Simulation summary

formula  symmetry  case  functional  result
NbPd8  I4/mmm  -  r2SCAN  atomic volume 15 A^3/atom
CaCo5Zn7 intermetallic  C2, no. 5  neutral Co vacancy (V_{Co}) (next to 3 Co and 7 Zn), periodic cell with 26 atoms  HSE06  N(E) within ~0.4 eV of EF 0.262 states/eV per atom; spin polarization near the Fermi level 10.16 %; M_tot per cell 14.87 μB; max. atomic spin moment ms 2.092 μB